First-principles data

Formula  Space group  Method  Result
CuVO(SeO3)2  No. 14  r2SCAN+rVV10  elastic constant C44 56.8 GPa; elastic constant C55 17.4 GPa; elastic constant C66 11.9 GPa; elastic constant C15 -2.0 GPa; elastic constant C25 1.4 GPa; elastic constant C35 -12.5 GPa
BaAl4O7  No. 15  DFT-r2SCAN  elastic constant C11 169 GPa; elastic constant C12 73.7 GPa; elastic constant C13 65.7 GPa; elastic constant C22 196 GPa; elastic constant C23 56.5 GPa; elastic constant C33 214 GPa
manganese(II) metavanadate  No. 15  r2SCAN+U  elastic constant C11 93.5 GPa; elastic constant C12 40.6 GPa; elastic constant C13 35.6 GPa; elastic constant C22 76.6 GPa; elastic constant C23 31.6 GPa; elastic constant C33 106 GPa
La2NiAuZn  No. 11  DFT-r2SCAN  elastic constant C11 77.3 GPa; elastic constant C12 54.5 GPa; elastic constant C13 53.5 GPa; elastic constant C22 89.4 GPa; elastic constant C23 69.5 GPa; elastic constant C33 81.2 GPa
BaLaPd2P2  No. 164  DFT-r2SCAN  elastic constant C11 160 GPa; elastic constant C12 81.6 GPa; elastic constant C13 46.0 GPa; elastic constant C33 133 GPa; elastic constant C44 34.1 GPa; elastic constant C14 -1.1 GPa
Ca3Zn9In2  No. 71  DFT-r2SCAN  elastic constant C11 120 GPa; elastic constant C12 53.9 GPa; elastic constant C13 16.9 GPa; elastic constant C22 68.5 GPa; elastic constant C23 43.6 GPa; elastic constant C33 120 GPa
C16H8Ag2F6N2O4  C2/c  r2SCAN+rVV10  elastic constant C11 37.3 GPa; elastic constant C12 15.5 GPa; elastic constant C13 15.9 GPa; elastic constant C22 21.5 GPa; elastic constant C23 15.4 GPa; elastic constant C33 20.0 GPa
C14H12CoN4  C2/c  r2SCAN+rVV10  elastic constant C11 171 GPa; elastic constant C12 11.3 GPa; elastic constant C13 11.5 GPa; elastic constant C22 6.1 GPa; elastic constant C23 5.8 GPa; elastic constant C33 26.7 GPa
CuGe2As3  No. 44  DFT-r2SCAN  elastic constant C44 54.1 GPa; elastic constant C55 52.6 GPa; elastic constant C66 29.6 GPa
Cs2H2P2O7  No. 15  DFT-r2SCAN  elastic constant C46 2.4 GPa
MnInGaS4  R3m  r2SCAN+rVV10  elastic constant C11 93.5 GPa; elastic constant C12 41.8 GPa; elastic constant C13 27.8 GPa; elastic constant C33 63.3 GPa; elastic constant C44 15.6 GPa; elastic constant C14 -2.1 GPa
MnFe2Ir  No. 123  DFT-r2SCAN  elastic constant C11 277 GPa; elastic constant C12 183 GPa; elastic constant C13 118 GPa; elastic constant C33 269 GPa; elastic constant C44 141 GPa; elastic constant C66 182 GPa